Simulation summary

* O15 Pb5 Ti1 Zr4 (space group Cm, no. 8), substitutional yttrium on the zirconium site: the study of a defect (r2SCAN, against HSE06's band edges) defect's formation energy in mid-gap, under the growth that favours it 0.51 eV
* α-quartz SiO2 (space group P3_221, no. 154), substitutional gallium on the silicon site: the study of a defect (r2SCAN, against HSE06's band edges, with one trapped carrier's self-interaction removed) defect's formation energy in mid-gap, under the growth that favours it 0.81 eV
* Be2 Se3 Zn1 (space group Cc, no. 9), substitutional antimony on the selenium site: the study of a defect (r2SCAN, against HSE06's band edges, with one trapped carrier's self-interaction removed) defect's formation energy in mid-gap, under the growth that favours it 1.23 eV
* SiB3 (space group Imma), Ru on Si's site: the study of a defect (r2SCAN, against HSE06's band edges) defect's formation energy in mid-gap, under the growth that favours it 2.89 eV
* Ag1 Cu1 Hg1 Se4 Sn1 (space group I-4, no. 82), nickel interstitial defect: the study of a defect (r2SCAN, against HSE06's band edges) defect's formation energy in mid-gap, under the growth that favours it 0.80 eV, interstitial's formation energy in mid-gap, from its element 0.50 eV
* monoclinic Ga2Se3, substitutional copper on the gallium site: the study of a defect (r2SCAN, against HSE06's band edges, with one trapped carrier's self-interaction removed) defect's formation energy in mid-gap, under the growth that favours it 0.28 eV, defect's formation energy in mid-gap on its cheapest site, under the growth that favours it 0.28 eV
* gamma-Bi2MoO6, substitutional chromium on the bismuth site: the study of a defect (r2SCAN, against HSE06's band edges) defect's formation energy in mid-gap, under the growth that favours it 1.25 eV
* As2 Dy1 K3 S8 (space group C2/c, no. 15), zinc interstitial defect: the study of a defect (r2SCAN+rVV10, against HSE06's band edges) defect's formation energy in mid-gap, under the growth that favours it 2.31 eV, interstitial's formation energy in mid-gap, from its element 0.39 eV
* MoN2 (space group P-6m2), I on N's site: the study of a defect (r2SCAN, against HSE06's band edges) defect's formation energy in mid-gap, under the growth that favours it 12.69 eV
* 2H-LiTaS2 (space group P6_3/mmc, no. 194), vacancy on the lithium sublattice: the study of a defect (r2SCAN, against HSE06's band edges) defect's formation energy in mid-gap, under the growth that favours it -0.87 eV
* As2Te2Se (space group R-3m), interstitial Li: the study of a defect (r2SCAN+rVV10, against HSE06's band edges) defect's formation energy in mid-gap, under the growth that favours it 0.96 eV, interstitial's formation energy in mid-gap, from its element -1.15 eV
* S2 Sn1 (space group Fd-3m, no. 227), silver interstitial defect: the study of a defect (r2SCAN, against HSE06's band edges) defect's formation energy in mid-gap, under the growth that favours it -0.64 eV, interstitial's formation energy in mid-gap, from its element -0.64 eV